DFT results

[DFT (r2SCAN)] hexagonal ordered W0.75Mo0.25C (P-6m2, hexagonal): net magnetic moment = 0.00 μB/atom
[hybrid DFT (HSE06)] monoclinic Cs3Cu5O4 (C2/m, monoclinic): calculated band gap = 2.47 eV
[rev-vdW-DF2] GaTeI (Pmn21): formation energy = -0.39 eV/atom
[DFT (r2SCAN)] rhombohedral Ba3PbAlF5 (R-3m, rhombohedral): calculated least direct gap = 1.00 eV